InTlCs₂Br₆ [No. 225] / r2SCAN+rVV10 / volume: 38.0 Å^3/atom